At the PBE0-D3(BJ) on r2SCAN+rVV10 geometries level, the reaction Si-O + H2O → Si-OH + H-O of one molecule with one Si-O bond in low-density SiO2 glass (at one 1.61 Å bond picked as typical, with the attacked Si bonded to 4 O, and the leaving O to 2 Si at an angle of 146° to the bond) (remark: the same calculation in r2SCAN+rVV10 missed its lab check on reaction energies; the glass is a bond-switching model) shows a reaction energy (from the free gas and the empty glass, negative if favourable) of 0.45 eV.